Computed values

| crystal | case | functional | remark | peak energy of the proposed reaction pathway with respect to the gaseous reactant [eV] |
|---|---|---|---|---|
| reaction Co(tmeda)Cl2* → Co(tmeda)Cl* + Cl* on Co/Si-terminated CoSi(100) precovered with 2.6 N(CH3)2 per nm² | 1.56 nm² cell, tmeda: tetramethylethylenediamine | RPBE//rev-vdW-DF2 | any barrier to entering the layer is left out; no saddle was found on the path; the top lies below the separated reactants or products | 0.67 |
| *RhCl(PF3)2 → *Rh(PF3)2 + *Cl on Rh(111) predosed with boron to 23.5 atoms nm⁻² | lateral cell area: 1.57 nm² | r2SCAN+rVV10//rev-vdW-DF2 | the same calculation in rev-vdW-DF2 missed its lab check on clean surfaces' barriers; the layer has a lower arrangement that the search missed; the surface itself rearranges; the search may have missed a lower arrangement of the layer; no saddle, and the path may rise further; the slab's lower magnetic state isn't used | -4.12 |
| Al(CH3)2Cl_ads → Al(CH3)Cl_ads + CH3_ads on the Al/Co-terminated (110) face of CoAl (areal density of preadsorbed Co = 17.6 nm⁻²) | lateral cell area: 0.91 nm² | optB88-vdW//rev-vdW-DF2 | the same calculation in rev-vdW-DF2 missed its lab check on clean surfaces' barriers; no saddle, as the path falls straight to the products; a reactant or product has no intact minimum; further bonds break past the saddle | -1.85 |
| BH3* → BH2* + H* on Ir(111) precovered with 1.9 hfac nm⁻² | 1.61 nm² cell, hfac: hexafluoroacetylacetonate | r2SCAN+rVV10//rev-vdW-DF2 | the same calculation in rev-vdW-DF2 missed its lab check on clean surfaces' barriers; any barrier to entering the layer is left out; no saddle was found on the path | -2.93 |